Calculated properties

crystal  space group  case  theory  theoretical Kohn–Sham gap in the local-density approximation (LDA) [eV]
orthorhombic KVO2(OH)2  No. 43  compare: mixture  DFT-LDA  3.59